Computed values

With HSE06 on r2SCAN geometries, we obtain for an In atom (bonded to 5 O; 3.82 Å from the defect) at an O vacancy (charge +2; the missing O was bonded to 1 In and 2 Zn; nearest metals Zn at 2.2 Å, In at 2.6 Å, Zn at 2.9 Å, Zn at 3.2 Å and In at 3.2 Å) in amorphous phase of In-Ga-Zn-O with 3:1:2 cation stoichiometry (remark: such values missed their lab check, which had only other elements; a learned potential made the glass) a ¹¹⁵In C_Q of -183 MHz.
Calculations on an In atom (bonded to 5 O at 2.03 to 2.20 Å) in low-density amorphous InGaZnO$_4$ (4.75 g/cm³) (defect-free, quenched sample 2) with HSE06 on r2SCAN geometries (remark: such values missed their lab check, which had only other elements; a learned potential made the glass) yield a ¹¹⁵In C_Q of -290 MHz.
With LAK on r2SCAN geometries, we obtain for an In atom (bonded to 6 O; 3.81 Å from the defect) at an O vacancy holding one H (charge -1; as H on metal; the missing O was bonded to 2 In and 2 Zn; nearest metals Zn at 1.5 Å, In at 2.1 Å, In at 2.2 Å, Zn at 2.4 Å and In at 3.4 Å) in amorphous phase of In-Ga-Zn-O with 2:1:1 cation stoichiometry (remark: such values missed their lab check, which had only other elements; a learned potential made the glass; it may ionize in a larger cell; metals trap two of the electrons, and in HSE06 such forms are almost never as stable as charge +1) a ¹¹⁵In C_Q of -92 MHz.
With LAK on r2SCAN geometries, we obtain for an In atom (bonded to 6 O; 3.89 Å from the defect) at interstitial H (charge -1; as H on metal; nearest metals In at 1.7 Å, In at 1.9 Å, In at 2.7 Å, In at 2.8 Å and In at 3.4 Å) in a-In-Zn-O (cation ratio In:Zn = 1:1) (remark: such values missed their lab check, which had only other elements; a learned potential made the glass; usually not the lowest form at this charge; the sign means little, as η is near 1) a ¹¹⁵In C_Q of 256 MHz.
Calculations on an In atom (bonded to 5 O at 1.99 to 2.31 Å) in amorphous In-Ga-Zn oxide (In:Ga:Zn = 4:2:3) (defect-free, quenched sample 5) with r²SCAN (remark: such values missed their lab check, which had only other elements; a learned potential made the glass) yield a ¹¹⁵In C_Q of -224 MHz and an EFG asymmetry parameter η of 0.56.
Calculations on an In atom (bonded to 4 O; to 5 O without the defect; 2.64 Å from the defect) at an O vacancy (charge +2; the missing O was bonded to 2 In and 1 Zn; nearest metals In at 2.3 Å, In at 2.6 Å, Zn at 2.8 Å, Ga at 2.9 Å and Ga at 3.4 Å) in amorphous In-Ga-Zn oxide (In:Ga:Zn = 3:2:1) with HSE06 on r2SCAN geometries (remark: such values missed their lab check, which had only other elements; a learned potential made the glass) yield a ¹¹⁵In C_Q of 210 MHz.
With r²SCAN, we obtain for an In atom (bonded to 6 O; 2.97 Å from the defect) at interstitial H (charge -1; as a hydroxyl; nearest metals In at 2.6 Å, In at 2.7 Å, In at 3.0 Å, In at 3.2 Å and In at 3.2 Å) in In$_2$O$_3$ in the amorphous state (remark: such values missed their lab check, which had only other elements; a learned potential made the glass; it may ionize in a larger cell; metals trap two of the electrons, and in HSE06 such forms are almost never as stable as charge +1; includes a lasting rearrangement of the glass; the sign means little, as η is near 1) a ¹¹⁵In C_Q of 206 MHz and an EFG asymmetry parameter η of 0.93.
Calculations on an In atom (bonded to 5 O; 2.71 Å from the defect) at interstitial H (charge -1; as a hydroxyl; nearest metals Zn at 2.4 Å, Zn at 2.5 Å, In at 2.7 Å, In at 2.7 Å and In at 3.5 Å) in amorphous In-Zn oxide (In:Zn = 5:1) with HSE06 on r2SCAN geometries (remark: such values missed their lab check, which had only other elements; a learned potential made the glass; it may ionize in a larger cell; metals trap two of the electrons, and in HSE06 such forms are almost never as stable as charge +1; includes a lasting rearrangement of the glass) yield a ¹¹⁵In C_Q of -371 MHz.
With HSE06 on r2SCAN geometries, we obtain for an In atom (neighbours O at 2.02, 2.06, 2.15, 2.22 and 2.53 Å; nearest metal Ga at 2.98 Å; 3.55 Å from the defect) at interstitial H (charge +1; as a hydroxyl; nearest metals Ga at 2.3 Å, Ga at 2.5 Å, Zn at 2.6 Å, In at 2.7 Å and Zn at 3.2 Å) in amorphous phase of In-Ga-Zn-O with 2:2:1 cation stoichiometry (remark: such values missed their lab check, which had only other elements; a learned potential made the glass; the sign means little, as η is near 1) a ¹¹⁵In C_Q of -396 MHz and an EFG asymmetry parameter η of 0.90.
Calculations on an In atom (bonded to 5 O; 3.97 Å from the defect) at an O vacancy holding one H (charge +1; as H on metal; the missing O was bonded to 2 In, 1 Ga and 1 Zn; nearest metals Ga at 1.8 Å, In at 2.1 Å, Zn at 2.5 Å, In at 2.5 Å and In at 3.6 Å) in amorphous phase of In-Ga-Zn-O with 2:3:1 cation stoichiometry with LAK on r2SCAN geometries (remark: such values missed their lab check, which had only other elements; a learned potential made the glass) yield a ¹¹⁵In C_Q of 185 MHz.
With HSE06 on r2SCAN geometries, we obtain for an In atom (bonded to 5 O at 2.05 to 2.17 Å) in amorphous In-Ga-Zn oxide (In:Ga:Zn = 3:1:1) (defect-free, quenched sample 1) (remark: such values missed their lab check, which had only other elements; a learned potential made the glass) a ¹¹⁵In C_Q of 161 MHz.
With LAK on r2SCAN geometries, we obtain for an In atom (with a share of the trapped electrons; neighbours O at 2.15, 2.21, 2.24, 2.27 and 2.42 Å; nearest metal In at 3.20 Å; 1.81 Å from the defect) at an O vacancy (charge 0; the missing O was bonded to 3 In; nearest metals In at 1.8 Å, In at 1.8 Å, In at 3.0 Å, In at 3.2 Å and In at 3.5 Å) in amorphous In-Ga-Zn oxide (In:Ga:Zn = 10:1:1) (remark: such values missed their lab check, which had only other elements; a learned potential made the glass) a ¹¹⁵In C_Q of -160 MHz and an EFG asymmetry parameter η of 0.14.
Calculations on an In atom (bonded to 6 O; 2.97 Å from the defect) at an O vacancy holding one H (charge -1; as H on metal; the missing O was bonded to 2 In, 1 Ga and 1 Zn; nearest metals Ga at 2.0 Å, In at 2.2 Å, In at 2.2 Å, Zn at 2.3 Å and In at 3.4 Å) in amorphous In-Ga-Zn oxide (In:Ga:Zn = 5:1:3) with HSE06 on r2SCAN geometries (remark: such values missed their lab check, which had only other elements; a learned potential made the glass; it may ionize in a larger cell; metals trap two of the electrons, and in HSE06 such forms are almost never as stable as charge +1) yield a ¹¹⁵In C_Q of 135 MHz.
With r²SCAN, we obtain for an In atom (with a share of the trapped electrons; neighbours O at 2.16, 2.19 and 2.20 Å; nearest metal Zn at 2.75 Å; 3.31 Å from the defect) at interstitial H (charge -1; as a hydroxyl; nearest metals Zn at 2.4 Å, Zn at 2.5 Å, Zn at 2.6 Å, In at 2.8 Å and Zn at 3.1 Å) in amorphous phase of In-Ga-Zn-O with 1:1:2 cation stoichiometry (remark: such values missed their lab check, which had only other elements; a learned potential made the glass; it may ionize in a larger cell; metals trap two of the electrons, and in HSE06 such forms are almost never as stable as charge +1) a ¹¹⁵In C_Q of -221 MHz and an EFG asymmetry parameter η of 0.89.
With HSE06 on r2SCAN geometries, we obtain for an In atom (bonded to 5 O at 2.09 to 2.25 Å) in amorphous phase of In-Ga-Zn-O with 1:4:1 cation stoichiometry (defect-free, quenched sample 1) (remark: such values missed their lab check, which had only other elements; a learned potential made the glass; the sign means little, as η is near 1) a ¹¹⁵In C_Q of -259 MHz.
Calculations on an In atom (bonded to 5 O; 3.61 Å from the defect) at interstitial H (charge -1; as a hydroxyl; nearest metals In at 2.6 Å, In at 2.7 Å, In at 2.8 Å, In at 2.9 Å and In at 3.1 Å) in a-In-Ga-O (cation ratio In:Ga = 3:1) with r²SCAN (remark: such values missed their lab check, which had only other elements; a learned potential made the glass; it may ionize in a larger cell; metals trap two of the electrons, and in HSE06 such forms are almost never as stable as charge +1; the sign means little, as η is near 1) yield a ¹¹⁵In C_Q of 239 MHz and an EFG asymmetry parameter η of 0.95.